DFT results

r2SCAN+D3 run on Ba6Al4(B6O13)(B6O14)(BO3)2 (space group P-1, triclinic) finished: ΔH_f = -2.98 eV per atom
DFT-HSE06 run on orthorhombic perovskite samarium scandium oxide finished: ΔH_f = -3.67 eV per atom
r2SCAN+D4 run on Ni2NbAl (space group Fm-3m, cubic) finished: ΔH_f = -0.45 eV per atom
PBE0 run on potassium triborate (space group P2_1/c, monoclinic) finished: ΔH_f = -2.52 eV per atom [lab value: K2B6O10 (phase not stated): formation enthalpy -1107.4 kcal/mol (polycrystal, 298 K, solution calorimetry)]